DFT results

Formula	Symmetry	System	Theory	Strain normal to the (11-20) plane [%]
MgHgZnSe3	P3m1	-1% biaxial strain in the (11-20) plane	hybrid DFT (HSE06)	0.920
rhombohedral V2O3	-	+1% equibiaxial strain in (11-20)	DFT (PBEsol)	-0.977
C4 Hf1 Sn2 Ti1	P3m1	-3% equibiaxial strain in (11-20)	DFT (r2SCAN)	2.669
Al4 As4 In1 Sb1	R3m	-1% equibiaxial strain in (11-20)	hybrid DFT (HSE06)	0.635
In2 Se1	P-3m1	-0.5% equibiaxial strain in (11-20)	DFT (r2SCAN)	0.329
2H delafossite AgAlO2	-	-0.75% equibiaxial strain in (11-20)	DFT (r2SCAN)	0.389
Mg1 Se3 Te1 Zn3	P3m1	+0.5% equibiaxial strain in (11-20)	hybrid DFT (HSE06)	-0.407
CdZn3O4	R3m	-1.6% biaxial strain in the (11-20) plane	hybrid DFT (HSE06)	1.686
Ge1 In2 Ni3	P6/mmm	-2.4% equibiaxial strain in (11-20)	DFT (PBEsol)	2.579
wurtzite BeTe	P63mc	+1.5% equibiaxial strain in (11-20)	DFT (r2SCAN)	-0.634
rhombohedral ScCuO2	-	+0.5% equibiaxial strain in (11-20)	hybrid DFT (HSE06)	-0.361
rhombohedral Sb	R-3m	-1% equibiaxial strain in (11-20)	DFT (r2SCAN)	0.536
Al1 Ga2 N2 P1	P3m1	-2% equibiaxial strain in (11-20)	DFT (r2SCAN)	1.307
2H-Ge	-	+1.2% equibiaxial strain in (11-20)	DFT (r2SCAN)	-0.410
C4 Pt1 Si4 Sn1	P3m1	+1.5% equibiaxial strain in (11-20)	DFT (r2SCAN)	-0.790
ordered In0.5Al0.5N	P3m1	-0.5% equibiaxial strain in (11-20)	DFT (r2SCAN)	0.385
La1 O6 Pb1 Sb1	P312	+1% equibiaxial strain in (11-20)	DFT (r2SCAN)	-0.980
Bi1 In1 O2	P63/mmc	-2.4% equibiaxial strain in (11-20)	DFT (r2SCAN)	2.584
hexagonal CdTe	-	+2% equibiaxial strain in (11-20)	hybrid DFT (HSE06)	-1.780
Mg1 Pb2 Sn1 Te4	R3m	-1% equibiaxial strain in (11-20)	hybrid DFT (HSE06)	0.822
ordered Sc0.5Al0.5N	P3m1	-1% equibiaxial strain in (11-20)	DFT (r2SCAN)	0.960
Cu3 Sn1	P63/mmc	+1.5% equibiaxial strain in (11-20)	DFT (r2SCAN)	-1.917
F6 Sr1 V1	R-3m	-1% equibiaxial strain in (11-20)	hybrid DFT (HSE06)	1.700
wurtzite GaP	P63mc	-0.75% biaxial strain in the (11-20) plane	DFT (r2SCAN)	0.411
2H-CuAlO2	-	-1.2% equibiaxial strain in (11-20)	DFT (r2SCAN)	0.689
C4 Si1 Ta1 Zr2	P3m1	-1.5% equibiaxial strain in (11-20)	DFT (r2SCAN)	1.482
hexagonal MoP	-	-2% equibiaxial strain in (11-20)	DFT (r2SCAN)	1.682
WC-type HfS	-	+1.2% equibiaxial strain in (11-20)	DFT (r2SCAN)	-0.928